MnWFeB2 in Cmmm | PBEsol+DMFT | calculated band gap: 0.00 eV
IrNiCu2Al4 in Cmm2, Co_{Ir} defect, 1 in 4 | r2SCAN | substitution energy: 1.27 eV
anti-CdI2-type dititanium oxide, P_{O} defect, 1 in 9 | r²SCAN+D3(BJ) | density of states within about 0.4 eV of the Fermi level: 0.407 states/eV per atom
L12 titanium trialuminide, Zn_{Al} defect, 1 in 24 | PBEsol | substitution energy: -0.12 eV
YScCu2O4 in P-3m1, (11-20) surface, 6.7 Å film | HSE06 | calculated smallest direct gap: 3.440 eV
Cs2CdSbH in P21/m | PET-OMat-S (machine-learned potential) | volume: 40.5 Å³/atom
La2Ru3Fe in R-3m | PBEsol | density of states within about 0.4 eV of the Fermi level: 1.170 states/eV per atom | spin polarisation near the Fermi level: -19.54 % | largest spin moment on one atom: 2.376 μB
BiAlO4 in Cmmm, #65, neutral Al on the Bi site, simulation box of 24 atoms | r2SCAN | net spin moment of the cell: 1.969 μB | largest spin moment on one atom: 0.725 μB
ordered Ba0.75Sr0.25 in P-6m2, Cs_{Ba} defect (next to 12 Ba), 1 in 27 | HSE06 | density of states within about 0.4 eV of the Fermi level: 1.481 states/eV per atom
ordered Cd0.5Zn0.5O in P2, In_{Cd} defect (site 2 of 2), 1 in 6 | BEEF-vdW | substitution energy: -0.62 eV
AlB2-type molybdenum diboride, Nb_{Mo} defect, 25% Nb | r2SCAN | lattice constant a: 3.040 Å | lattice constant c: 3.324 Å | mean distance from the doped site to its 12 nearest neighbours: 2.420 Å | change in volume per atom: 1.311 %
Cu3Si2 in R-3m, neutral Si vacancy, 35-atom cell | r²SCAN+D4 | density of states within about 0.4 eV of the Fermi level: 0.286 states/eV per atom
PtIn5 in I4/mcm, neutral Pt vacancy, 24-atom cell | optPBE-vdW | density of states within about 0.4 eV of the Fermi level: 0.363 states/eV per atom
MgNiF5 in C2/c, neutral Mg-on-Ni antisite, 28-atom cell, from the pure elements | r2SCAN (remark: not the ground state) | formation energy: -3.86 eV
La4Pt3Au in Pmm2, neutral Pt_{La} defect (next to 7 Pt), 32-atom cell, from the pure elements | BEEF-vdW (remark: doubtful: it includes the strain energy of another functional's geometry) | formation energy: 1.55 eV
Ca2Fe2Ge2N (0 1 0) in C2/m, 3.9 Å film | PBEsol+DMFT | calculated band gap: 0.00 eV
baddeleyite-type scandium oxyfluoride (0 1 0), 7.7 Å film | r2SCAN | mean distance to the nearest neighbour: 2.006 Å | distance between the film's outermost nuclei: 6.720 Å | shortest distance between two atoms: 1.873 Å
HfB2 in P-3m1, Mg substituting for Hf, 1 in 18 | r2SCAN | density of states within about 0.4 eV of the Fermi level: 0.072 states/eV per atom
Ag2GaBS4 in I-4, (100) surface, 11.0 Å film | HSE06 | calculated band gap: 2.11 eV
FeCuPt3Pd4 in Fmm2 | PBEsol | magnetic moment: 0.51 μB/atom
IrRh2Zn (1 0 0) in I4/mmm, 5.7 Å film | optPBE-vdW | density of states within about 0.2 eV of the Fermi level: 1.538 states/eV per atom
Mg2ZrIr3 in Cmmm | r2SCAN | formation energy: -0.70 eV/atom
FeCo4Ni3 in R3m | r2SCAN | magnetic moment: 1.53 μB/atom
Zr3TaC2N2 in R-3m, neutral V_{Ta} defect, 32-atom cell, from the pure elements | PET-MAD-S 1.6 (machine-learned potential) | formation energy: 6.12 eV